DFT results

We ran HSE06 ΔSCF on the mean line of the regular O atoms inside the amorphous SiO2 on the channel's upper face in a stack of HfO2/SiO2 bilayer on (001)-oriented Si0.75Ge0.25 epitaxially strained to the Si lattice (remark: one small model of the interface; the alloy is an ordered stand-in) and found that its oxygen 1s core-electron binding energy (ref. Si0.75Ge0.25 VBM, single-line experimental calibration) is 532.23 eV.
When S-covered Cu(110) at a coverage of 11.2 S atoms/nm², starting from the clean surface (lateral cell area of 0.72 nm²) is calculated with r2SCAN+rVV10 (remark: a rebuilt layer, which a real surface needn't reach), the back-bond scission count per cell is 22.
When aqueous [HfF3(OH)(H2O)2] (octahedral, singlet) is calculated with ωB97M-V/SMD//B3LYP-D4 with 12 explicit outer waters, the summed IAO partial charge of the outer waters is 0.21 e.
When a Si dangling bond (backed by three C) (charge +1; 1.1 Å into the 4H-SiC from the interface at the Si face (0001) of 4H-SiC; nearest its centre are Si at 0.0 Å, C at 1.8 Å and C at 1.8 Å) in a stack of SiO2 on the polar faces of 4H-SiC (model 2) is calculated with PBEsol on HSE06 geometries (remark: atoms' shifts narrowly missed their lab check; one small model of the interface), the change in initial-state Si 2p binding energy caused by the defect at one atom 0.0 Å from its centre is 1.92 eV, the defect-induced C 1s core-level binding energy shift (initial-state approximation, mean of 2 atoms at 1.8 Å from the defect centre, lower-valued of 2 groups there) is 0.93 eV, the initial-state C 1s BE shift due to the defect for the atom with the higher of 2 distinct values 1.8 Å from its center is 0.99 eV, the change in initial-state C 1s binding energy caused by the defect at one atom 2.7 Å from its centre is 0.80 eV, the defect-induced Si 2p core-level binding energy shift (initial-state approximation, mean of 3 atoms at 2.8 Å from the defect centre) is 0.72 eV and the defect-induced Si 2p core-level binding energy shift (initial-state approximation, mean of 3 atoms at 3.1 Å from the defect centre) is 0.50 eV.
When a surface Si atom (bonded to H and 2 Si, and to Cl of the adsorbate; 1.5 Å below the adsorbate-free surface's top heavy atom) beside reacted Cl2 (split into 2 × Cl (on Si)) on (2×1)-reconstructed Si(100) surface with one Si–OH and one Si–H per dimer, all Si–OH on the same side of the row (areal coverage of 0.85 per square nanometer) is calculated with r2SCAN on r2SCAN+rVV10 geometries (remark: other products may be lower), the Bader atomic charge q(Si) in the electronic ground state is 1.20 e and the Bader charge of Si with the core hole (hole charge included) is 0.20 e.
When a La dopant on a Hf site in monoclinic hafnium oxide (space group P21/c) (charge +1, spin 1, about C1 symmetry, nucleus: O with 3 Hf at 2.08 to 2.25 Å and 1 O at 2.29 Å, 2.29 Å from the atom with the most spin) is calculated with r2SCAN on HSE06 geometries (remark: a lower, rearranged state exists; in a test radical the isotropic part was over 25% off the all-electron value), the a_iso(¹⁷O) is -34.2 MHz and the uniaxial hyperfine constant b of the oxygen-17 nucleus (A∥ = a + 2b) is -31.8 MHz.
When gaseous SnFCl3 (name: trichlorofluorotin) is calculated with binary-encounter-Bethe (BEB) theory on Hartree-Fock orbitals with an ωB97M-V threshold (remark: not checked against measurements), the energy of the electron-impact ionisation cross-section maximum is 77 eV.
We ran r2SCAN+rVV10 on the reaction P=O + H2O → P(OH)-OH of one molecule with one P=O bond in amorphous Si28B6P4O75 (BPSG, 3 B : 2 P : 14 Si) (at one 1.45 Å bond picked as typical, with the attacked P bonded to O at 1.45, O at 1.56, O at 1.57 and O at 1.61 Å, and the double bond's O to 1 P, with the molecule beside it, before it reacts) (remark: the glass is a bond-switching model) and found that its attacked-P Bader charge is 3.77 e, its Bader charge of the double-bond O is -1.46 e, its Bader effective charge of the O atom originating from the molecule is -1.29 e and its Bader charge on the transferred H atom is 0.66 e.
We ran PBE0-D3(BJ) on gaseous [TiI4]2 and found that its Ti-L bond length (L bound through I) is 2.526 angstrom, its intrinsic atomic orbital partial charge on the central titanium is 0.84 e, its QTAIM charge on the central Ti is 1.71 e and its interatomic distance between the two central atoms is 5.356 angstrom.
When the gas-phase ligand-exchange reaction Rh(CH2CHCH2)3 + AlH3 → RhH(CH2CHCH2)2 + AlH2(CH2CHCH2) is calculated with ωB97X-D3(BJ), the ΔSTS (298 K, 1 bar, singlet, step 1 of 2, vs. separated reactants) is -159.1 J/(mol K) and the ΔZPVE (TS minus isolated reactants, singlet PES, step 1 of 2) is 8.4 kJ/mol.
We ran r2SCAN+rVV10//rev-vdW-DF2 on the reaction MoO2Br2* → MoO2Br* + Br* on Si-terminated Mo3Si(110) (remark: this method puts whole depositions too far uphill) and found that its ΔE_rxn (species adsorbed separately) is 0.08 eV.
When the gas-phase dissociation PH2(NH2) → PH2 + NH2 is calculated with PBE0-D3(BJ)//ωB97X-D3(BJ) (remark: not checked against measurements), the ΔE_diss(0 K) is 3.13 eV.
We ran transition-state theory on rev-vdW-DF2//r2SCAN+rVV10 on the reaction [C2H3O2]* + Ru(cymene)(chd) → [C2H3O2]Ru(cymene)* + chd (Ru(cymene)(chd) = (1,3-cyclohexadiene)(p-cymene)ruthenium) at a full inhibitor layer of acetic acid (bound by AcOH + NH2* → C2H3O2* + NH3; 4.3 per nm²) on amorphous Si3N4 with 4.3×10¹⁴ cm⁻² NH2 and 4.3×10¹⁴ cm⁻² NH (supercell area 1.16 nm², p_gas = 10 Pa) (remark: not checked against measurements; from a constrained structure, not a true saddle; its edge-sharing tetrahedra may be unusually reactive; one patch of a glass that a learned potential made; the slab has a lower form; the true top may be higher; with estimated vibrations) and found that its kB T² d ln k/dT for the reaction from the adsorbed state at 250 °C is 3.40 eV, its log10(k/s⁻¹) from the adsorbed state at 250 °C is -18.5 and its log10 of the reactive sticking probability at 250 °C is -30.4.
When the reaction MoOF4 → MoOF3* + F* on Cu2O(100) with 5.6 bridging OH per nm² (a model of copper's native oxide) (1.43 nm² cell) is calculated with HSE06-D3(BJ)//r2SCAN+rVV10 (remark: not checked against measurements), the adsorbed-product state energy with respect to the isolated reactants is -0.75 eV.
We ran r2SCAN+rVV10 on the reaction Ge (second layer) + Si (top layer) → Ge (top layer) + Si (second layer) (direct exchange between the top two layers; the two bonded atoms swap places directly, with no adatom or vacancy to help) on Cl-covered Si(001)-2×1, strained by +1.5% in its plane (2.44 nm² cell) (remark: not checked against measurements) and found that its reaction energy is 0.35 eV.
When the reaction NH3(g) → NH2* + H* (dissociative adsorption; NH2 goes to the Ga atom and H to the N atom) at two bonded surface atoms (bare Ga and bare N) on clean GaN(10-10) under +3.0% biaxial strain (1.40 nm² slab cell) is calculated with r2SCAN+rVV10, the zero-point energy correction to the activation energy from the adsorbed state is -0.15 eV, the zero-point vibrational contribution to the energy of the activated complex, relative to the separated reactants is -0.02 eV, the zero-point correction to E_ads before reaction is 0.13 eV and the change in the product's energy relative to the separated reactants on including ZPE is 0.07 eV.
When bis(cyclopentadienyl)dihydridomolybdenum adsorbed on bare Ru(0001) (1.01 nm² cell) is calculated with r2SCAN+rVV10 (remark: crowded by its periodic images; the adsorbed molecule has a nearly broken bond), the nearest-neighbor distance from the molecule's Mo to surface Ru is 2.43 angstrom, the nearest-neighbor distance from the molecule's C to surface Ru is 2.16 angstrom, the nearest-neighbor distance from the molecule's H to surface Ru is 1.81 angstrom, the maximum relative elongation of the molecule's Mo–C bonds on adsorption is 106 % and the q_Bader of the adsorbed molecule is -0.41 e.
When a Si interstitial defect in alpha-antimony telluride is calculated with DD-RSH-CAM + a hydrogenic model with r2SCAN's band mass (remark: an unsure finite-size correction; a lower state may be missing; spin-orbit coupling matters here, and is left out; this method missed its lab check), the E(2+/1+) - E_VBM is 0.28 eV, the E_CBM - E(2+/1+) is 0.00 eV, the E(1+/0) - E_VBM is 0.28 eV and the E_CBM - E(1+/0) is 0.00 eV.
When a 2-atom Al cluster on bare β-Mo2N(001) (lowest form found, unreacted with the surface) is calculated with r2SCAN+rVV10 (remark: this method missed its lab check; the slab's magnetism may be an artefact), the energy gain per atom on clustering of isolated adatoms (positive if clustering is favorable) is 0.07 eV, the E_(N−1) + E1 − EN (adsorbed clusters and isolated adatom) is 0.14 eV, the formation energy per atom with respect to bulk metal is -0.40 eV and the cohesive energy per atom of the adsorbed cluster, including its bonding to the surface, vs. free atoms (positive = bound) is 4.14 eV.
When a free-standing [100] nanowire (d = 0.6 nm) of cubic cobalt disilicide (CoSi2) (space group Fm-3m) (12 atoms/cell, cell formula Co4Si8) is calculated with PBEsol on rescaled r2SCAN geometries (remark: this method missed its lab check on elements' work functions; partly reconstructed from the ideal cut), the work function Φ is 4.42 eV.
We ran ωB97M-V//ωB97X-D3(BJ) on the gas-phase dissociative ionization e⁻ + InCl2(NEt2) → InCl(NEt2)⁺ + Cl + 2 e⁻ (remark: not checked against measurements) and found that its thermochemical reaction threshold ΔE(0 K) is 10.62 eV.
We ran r2SCAN ΔSCF on r2SCAN+rVV10 geometries on an F atom (bonded to O of the surface; accepting an H bond from O) of reacted F2 (split into FHO (with OH from the slab, with no bond to the surface) and F (on Si)) on α-quartz SiO2(0001) with 9.7 geminal silanols per nm² (coverage 0.70 per nm²) (remark: its lab check passed, but had no case like this; other products may be lower; less sure, as electrons probably drifted into a level that the hole pulls down) and found that its F 1s XPS binding energy referred to the vacuum level of the surface before adsorption and calibrated to a single measured peak is 692.88 eV.
We ran RPBE//r2SCAN+rVV10 on the reaction O(g) → O(surface) on NiAl (110) surface, bare before adsorption, with 17.3 × 10¹⁴ O atoms/cm² adsorbed (lateral cell area of 0.92 nm²) (remark: r2SCAN+rVV10 missed its lab check; a rebuilt layer, which a real surface needn't reach; r2SCAN+rVV10's magnetism here may be an artefact) and found that its mean energy of reaction for building up this coverage from zero is -6.40 eV.
When Bi-doped polar orthorhombic ZrO2 (Pca2₁) with Bi on 18.8% of cation sites and charge-compensating vacancies on 4.69% of O sites (zero external stress, single Zr26Bi6O61 SQS cell, concerted ferroelectric switching via tetragonal geometry) is calculated with HSE06 on r2SCAN+rVV10 geometries (remark: not checked against measurements; a more distorted form of the stress-free polar phase is lower; the tetragonal structure is distorted; the reversed state isn't stable), the ΔE‡ to reach the t phase is 26.0 meV per formula unit.
When an O atom (bonded to 2 In and 1 Zn; 2.94 Å from the defect) at an O vacancy holding one H (charge +1; as H on metal; the missing O was bonded to 2 In and 2 Ga; nearest metals Ga at 1.8 Å, In at 2.1 Å, Ga at 2.3 Å, In at 2.5 Å and In at 3.6 Å) in melt-quenched amorphous InGaZnO4 (quench rate 270 K/ps) is calculated with HSE06 on r2SCAN geometries (remark: such values missed their lab check; a learned potential made the glass), the ¹⁷O quadrupole coupling constant (C_Q) is 6.44 MHz.
We ran B3LYP-D4/C-PCM with no outer waters on aqueous [Au(OH)3(H2O)] (square planar, singlet) and found that its maximum harmonic frequency ω_max is 3772 cm^-1.
We ran r2SCAN+rVV10 on the Pt(111)/wz-Ga0.67Sc0.33N(0001)/Pt(111) heterostructure under short-circuit conditions (8 cation planes thick, ordered alloy with zigzag chains of the rarer cation, fcc Pt strained to fit the film, abrupt single-domain model, at the interface that the polarization points toward) (remark: not checked against measurements) and found that its 2D density of Ga(film)···Pt(electrode) close contacts is 10.6 per nm², its minimum distance between Ga in the film and Pt in the electrode is 2.49 angstrom, its average Ga(film)–Pt(electrode) contact distance is 2.69 angstrom, its 2D density of Sc(film)···Pt(electrode) close contacts is 10.6 per nm², its minimum distance between Sc in the film and Pt in the electrode is 2.74 angstrom and its average Sc(film)–Pt(electrode) contact distance is 2.94 angstrom.
When hexagonal ScIr3B4 (space group P63/m) (r2SCAN-relaxed structure) is calculated with PBEsol + Boltzmann transport with a constant mean free path (remark: the same calculation in r2SCAN missed its lab check), the apparent carrier concentration from the magnitude of the mean Hall coefficient at 295 K is 0.272 ×10²² cm⁻³ and the μH(295 K) per nm of mean free path is 4.32 cm² V⁻¹ s⁻¹.
When an O atom (bonded to 1 In and 3 Zn; 2.84 Å from the defect) at an O vacancy holding one H (charge +1; as H on metal; the missing O was bonded to 1 In and 3 Zn; nearest metals Zn at 1.9 Å, Zn at 2.0 Å, In at 2.3 Å, Zn at 2.4 Å and Zn at 3.1 Å) in In-Zn-O in the amorphous phase (In:Zn at. ratio 1:3) is calculated with HSE06 on r2SCAN geometries (remark: such values missed their lab check; a learned potential made the glass), the ¹⁷O quadrupole coupling constant (C_Q) is -2.36 MHz.
We ran transition-state theory on ωB97M-V with Lindemann falloff on the gas-phase reaction Ru(acac)3 → Ru(acac)2(CH3) + CH3C(O)CHCO (acac: acetylacetonate) (remark: this method missed its lab check on main-group rates; a bond opens before this saddle, over an unknown barrier) and found that its log₁₀ kub (s⁻¹), upper bound at T = 300 °C and p(N2) = 100 Pa is -9.1.
We ran HISS + transition-state theory with a kT/h prefactor on a regular O atom near the amorphous Al2O3/bixbyite In2O3(001) heterojunction (0.1 Å into the amorphous Al2O3 from interface 1, total charge +1, reaction: O-H → H on another O, sought towards the channel's middle) (remark: one path at one site in one model; not checked against measurements) and found that its decadic logarithm of the ZPVE-corrected rate constant of the reverse reaction in s⁻¹ at 125 °C is 4.5 and its decadic logarithm of the ZPVE-corrected rate constant of the reverse reaction in s⁻¹ at 400 °C is 8.1.
When an O atom (neighbours Ga at 1.88 Å (which has 4 O), In at 2.09 Å (5 O), In at 2.18 Å (6 O)) in amorphous In-Ga-Zn oxide (In:Ga:Zn = 2:2:1) (defect-free, quenched sample 1, 1 eV broadening, energy scale calibrated to ZnO's measured peak) is calculated with r2SCAN with a full core hole (remark: not checked against measurements; a learned potential made the glass), the O K-edge absorption cross section at the 1st of 2 peaks is 1.04 Mb and the O K-edge absorption cross section at the 2nd of 2 peaks is 0.94 Mb.